Task: estimate the optB88-vdW//r2SCAN+rVV10 result for the reaction O-H* + Al(iBu)3 → O-Al(iBu)2* + isobutane (Al(iBu)3 = triisobutylaluminium) on amorphous SiO₂ with 4.1 OH/nm² (1.45 nm² cell) (remark: r2SCAN+rVV10 missed its lab check on barriers; one patch of a glass that a learned potential made; the adsorbed and transition states count from slightly different forms of the surface; the reference surface relaxed to a lower form; the slab has a lower form).
Answer: activation barrier from the adsorbed state 0.44 eV